Q: What does linear response in r2SCAN give for Ti4BN2 in Cmcm?
A: The electron-phonon coupling strength is 0.31.

Q: What does r2SCAN+rVV10 give for SrHgSn in P63mc?
A: The V/N is 28.6 Å3/atom.

Q: What does Boltzmann equation in r2SCAN+U give for Mg5ZnO6 in C2/m?
A: The r2SCAN+U Boltzmann-transport phonon thermal conductivity anisotropy factor (highest/lowest direction) at room temperature is 1.11, the r2SCAN+U BTE phonon thermal conductivity κph in the direction of poorest heat conduction at room temperature is 17.41 W/m·K, the mean fractional linewidth ⟨Γ/ω⟩ at room temperature from the r2SCAN+U phonon Boltzmann equation is 1.20 % and the κl,avg at room temperature from r²SCAN+U is 18.16 W/m·K.

Q: What does derived from Berry phases for the Born charges (r2SCAN+U) give for K2MnV2O7 in P-421m?
A: The largest principal Born effective charge of V is 3.97 e.

Task: estimate the HSE result for GaAlO3 in R-3 (temperature: 300).
Answer: phonon thermal conductivity along c at room temperature from Boltzmann transport calculations with the HSE06 hybrid functional 16.72 W/m·K

Q: What does r²SCAN give for Cd3Te2S in P3m1?
A: The λ (r2SCAN, 0.1 holes/atom) is 0.34, the Allen–Dynes log-average phonon frequency (0.1 holes/atom, r2SCAN) is 5.1 meV, the Tc (anisotropic, r2SCAN, 0.1 holes/atom) is 0.0 K and the r2SCAN Tc for p-type doping of 0.1 holes per atom is 0.0 K.

Task: estimate the r2SCAN+rVV10 result for Ba4Zr3O10 in I4/mmm.
Answer: calculated density 6.16 g/cc, energy above the convex hull of competing phases 0 meV atom⁻¹ and E_coh 6.83 eV/atom

Task: estimate the HSE result for Mg2ZnS3 in Cc.
Answer: heat of formation -1.36 eV/atom

Task: estimate the r²SCAN result for cubic Laves phase HfW2(311) surface.
Answer: electron work function 4.03 eV

Task: estimate the linear response in r2SCAN result for AlTiN2 in R-3m.
Answer: electron-phonon coupling strength 0.49

Q: What does vdW-DF-cx give for BaSrZn in P4/nmm?
A: The V/N is 37.7 Å3/atom.

Q: What does r²SCAN give for Ag7Au2 in P-31m?
A: The calculated density is 12.24 g/cc, the energy above the convex hull of competing phases is 14 meV atom⁻¹, the E_coh is 3.03 eV/atom and the N(EF) is 0.26 per eV per atom.

Task: estimate the r2SCAN+rVV10 result for LiSr4B3N6 in Im-3m.
Answer: shear modulus μ 44 GPa and Young modulus 112 GPa

Q: What does r2SCANh give for KTbO2 in R-3m (remark: 4f levels left out)?
A: The theoretical Eg^dir is 5.49 eV and the theoretical Eg^SOC is 5.21 eV.

Q: What does Meep, on r2SCAN with the gap of HSE06 give for GeSe2 in Fdd2?
A: The efficiency of one zone of a flat lens at a wavelength of 633 nm is 73.1 %.

Q: What does r²SCAN give for Sr2Pt4As3 in I-4m2?
A: The calculated density is 10.53 g/cc, the energy above the convex hull of competing phases is 24 meV atom⁻¹, the E_coh is 4.79 eV/atom and the N(EF) is 0.54 per eV per atom.